Task: estimate the r²SCAN result for the (101) surface plane of SnMg₄Sb [P4/mmm] (film thickness 7.8 Å).
Answer: specific surface energy 0.41 J m⁻²

Q: What does r²SCAN give for neutral interstitial B in AuNb₇ [P4/mmm] (32-atom simulation cell, Au-rich chemical potentials)?
A: The E_f is 0.53 eV.

Q: What does r²SCAN give for Zn₅PdPt₄ [P4/mmm]?
A: The cell length a is 2.859 Å, the unit-cell edge length c is 17.26 Å, the ρ_calc is 14.29 g cm⁻³, the avg. NN distance r_NN is 2.655 Å and the minimum interatomic distance is 2.643 Å.

Task: estimate the PET-OMat-S (machine-learned potential) result for a Te substitutional on P (4-fold site) in Cu₂BaP₂ [Cmme] (1 of 12 replaced).
Answer: energy of substitution 0.24 eV

Task: estimate the PET-OMat-S (machine-learned potential) result for a neutral Te vacancy in ullmannite-type BiIrTe (48-atom supercell, referenced to the pure elements).
Answer: E_f 3.28 eV

Q: What does PBEsol give for a (001) film of Sr₂NF (thickness ~13 Å, Cl replacing the outermost F atoms)?
A: The computed minimum direct band gap is 1.207 eV.

Task: estimate the PBEsol result for a Sb substitutional on Se (next to 1 Ta and 2 W) in a sheet of WTaS₂Se₂ (1 of 12 replaced).
Answer: DOS near E_F (about ±0.4 eV) 0.454 states/eV per atom

Task: estimate the HSE06 result for Bi₃Ga [Pm3̄m].
Answer: computed band gap E_g 0.00 eV